When MgZn2O3 (C2) is calculated with GGA-PBE, the mean distance from the Mg site to its 4 nearest neighbours is 1.984 Å.
We ran GGA-PBE on SrMnIn2 (P4/nmm) (remark: doubtful: it includes the strain energy of another functional's geometry) and found that its formation energy is 0.04 eV per atom.
We ran LDA on tetragonal In2 S2 Sn1 Te2 (#119) and found that its volume is 26.1 Å³ per atom.
When trigonal H2 Ni1 O2 (#164) is calculated with rSCAN, the calculated band gap is 2.49 eV. As measured, it has an optical gap of 3.7 eV (approximate, p-type, discharged electrode material, optical absorption).
We ran GGA-PBEsol on monoclinic O8 V3 Zr1 (#12) (-1% uniaxial strain along [010]) and found that its density of states within about 0.4 eV of the Fermi level is 0.524 states/eV per atom, its spin polarisation near the Fermi level is 86.75 %, its largest spin moment on one atom is 1.027 μB, its energy relative to the unstrained cell is 0.801 meV/atom and its uniaxial stress, positive in tension is -2.870 GPa.
When monoclinic ordered Sn0.25Ge0.25Si0.5O2 (#6) is calculated with PBE0@PBE, the calculated smallest direct gap is 5.044 eV.
We ran GGA-PBE on rosiaite (PbSb2O6) (+1.5% biaxial strain in the (11-20) plane) and found that its strain normal to the (11-20) plane is -1.096 %.
When tetragonal In1 N2 Y1 (#123) is calculated with GGA-PBEsol (remark: doubtful), the density of states within about 0.2 eV of the Fermi level is 0.024 states/eV per atom.